{"formula": "amorphous SiO2 with 4.1 OH per nm²", "case": "reaction O-H* + Co(iPr-amd)2 → O-Co(iPr-amd)* + HiPr-amd (Co(iPr-amd)2 = bis(N,N'-diisopropylacetamidinato)cobalt) at a full inhibitor layer of (dimethylamino)trimethylsilane (bound by SiMe3(NMe2) + H* → SiC3H9* + C2H7N; 2.8 per nm²), 1.45 nm² cell", "xc": "r2SCAN+rVV10", "remark": "not checked against measurements; one patch of a glass that a learned potential made; the slab has a lower form", "overall reaction energy, separated reactants to separated products [eV]": 0.78}
{"formula": "amorphous HfO2 with 6.7 OH/nm²", "case": "reaction Si2H6 → SiH3* + SiH3*, slab cell with a surface area of 1.19 nm²", "xc": "optB88-vdW//r2SCAN+rVV10", "remark": "not checked against measurements; one patch of a glass that a learned potential made; other bonds change too", "reaction energy with the products still adsorbed, referenced to the separated reactants [eV]": -0.53}
{"formula": "amorphous MoO3 with 4.1 OH per nm² (a model of molybdenum's native oxide), carrying the product of O-H* + Mo(NtBu)2(NMe2)2 → O-Mo(NtBu)2(NMe2)* + HNMe2", "case": "reaction Mo(NtBu)2(NMe2)* + H2 → MoH(NtBu)2* + HNMe2, 1.46 nm² cell", "xc": "HSE06-D3(BJ)//r2SCAN+rVV10", "remark": "not checked against measurements; one patch of a glass that a learned potential made", "overall reaction energy, separated reactants to separated products [eV]": 0.58}
{"formula": "pristine W(110)", "case": "reaction Mo(CO)6 → Mo(CO)6* (between the inhibitors) at a full inhibitor layer of (dimethylamino)dimethyl(octyl)silane (bound by SiMe2(nOct)(NMe2) → SiC11H26N* + CH3*; 1.3 per nm²), slab cell with a surface area of 1.48 nm²", "xc": "rev-vdW-DF2//r2SCAN+rVV10", "remark": "not checked against measurements; the inhibitors move aside, over an unknown barrier", "reaction energy with the products still adsorbed, referenced to the separated reactants [eV]": -3.18}
{"formula": "H-terminated Si0.5Ge0.5(100)-(2×1) (one H per dimer atom)", "case": "reaction Ge-H* + SiH3Cl → Ge-SiH3* + HCl, slab cell with a surface area of 1.22 nm²", "xc": "r2SCAN+rVV10", "remark": "not checked against measurements; one random arrangement of the alloy", "reaction energy with the products still adsorbed, referenced to the separated reactants [eV]": 0.33, "overall reaction energy, separated reactants to separated products [eV]": 0.50, "desorption energy of the gaseous by-product [eV]": 0.17}
{"formula": "pristine Ru(0001)", "case": "reaction Ru(tmm)(CO)3 → Ru(tmm)(CO)2* + CO* (Ru(tmm)(CO)3 = tricarbonyl(trimethylenemethane)ruthenium) at a full inhibitor layer of acetone (bound by acetone → C3H5O* + ½ H2; 4.4 per nm²), less one molecule per cell,, slab cell with a surface area of 1.57 nm²", "xc": "r2SCAN+rVV10", "remark": "not checked against measurements; the inhibitors move aside, over an unknown barrier", "reaction energy with the products still adsorbed, referenced to the separated reactants [eV]": -1.93}
{"formula": "bare TiN(100)", "case": "reaction C2H5S* + H2 → EtSH + H* at a full inhibitor layer of ethanethiol (bound by EtSH → C2H5S* + ½ H2; 5.0 per nm²), 1.78 nm² cell", "xc": "RPBE//r2SCAN+rVV10", "remark": "r2SCAN+rVV10 missed its lab check on layers' densities and losses", "overall reaction energy, separated reactants to separated products [eV]": 0.59}
{"formula": "pristine Cu(110)", "case": "reaction Ru(tmm)(CO)3 → Ru(tmm)(CO)2* + CO* (Ru(tmm)(CO)3 = tricarbonyl(trimethylenemethane)ruthenium) at a full inhibitor layer of aniline (bound by aniline → C6H6N* + ½ H2; 3.7 per nm²), less one molecule per cell,, slab cell with a surface area of 1.08 nm²", "xc": "rev-vdW-DF2//r2SCAN+rVV10", "remark": "not checked against measurements; the inhibitors move aside, over an unknown barrier", "reaction energy with the products still adsorbed, referenced to the separated reactants [eV]": -0.06}
{"formula": "amorphous Al2O3 with 7.2 OH per nm²", "case": "reaction SiPh(OMe)3 → SiPh(OMe)2* + OMe* (with one of the surface's OH pulled off it and onto the Si, so that the unit has no bond to the surface; SiPh(OMe)3 = trimethoxy(phenyl)silane), 2.22 nm² cell", "xc": "ωB97M-V//r2SCAN+rVV10", "remark": "not checked against measurements; a product has no bond to the surface, and might desorb; one patch of a glass that a learned potential made; the slab has a lower form", "reaction energy with the products still adsorbed, referenced to the separated reactants [eV]": -1.20}
{"formula": "pristine Mo(110)", "case": "reaction Mo(CO)6 → Mo(CO)5* + CO* at a full inhibitor layer of diethyl sulfide (bound by Et2S → C2H5S* + C2H5*; 2.6 per nm²), slab cell with a surface area of 1.54 nm²", "xc": "rev-vdW-DF2//r2SCAN+rVV10", "remark": "not checked against measurements; other bonds change too; the inhibitors move aside, over an unknown barrier", "reaction energy with the products still adsorbed, referenced to the separated reactants [eV]": -1.91}
{"formula": "β-Si3N4(0001) with Si-H and NH surface densities of 6.0 and 6.0 nm⁻²", "case": "reaction Si-H* + Ru(tmm)(CO)3 → Si-Ru(CO)3(tmm·H)* (Ru(tmm)(CO)3 = tricarbonyl(trimethylenemethane)ruthenium), slab cell with a surface area of 1.50 nm²", "xc": "r2SCAN+rVV10", "remark": "not checked against measurements", "reaction energy with the products still adsorbed, referenced to the separated reactants [eV]": 0.25}